r2SCAN gives the Ga vacancy plus 2 H near the interface of Al2SiO5 on GaN(0001) (interface 1 (Al2SiO5 on Ga-polar GaN(0001)), 3.5 Å into the GaN) (remark: one site in one model; a metastable level in HSE06; includes a wider rearrangement of the stack; an unsure charge correction; the same calculation in HSE06 missed its lab check) a (+3/+2) charge transition level above the VBM of GaN of 1.19 eV.
HSE06 predicts that an N vacancy near the interface of SiO2 on the polar faces of GaN (interface 1 (SiO2 on Ga-polar GaN(0001)), 3.9 Å into the GaN) (remark: one site in one model; this method missed its lab check) has a (+3/+1) charge transition level above the VBM of GaN of 0.52 eV, a (+1/0) charge transition level above the VBM of GaN of 2.89 eV and a (0/-1) charge transition level above the VBM of GaN of 2.94 eV.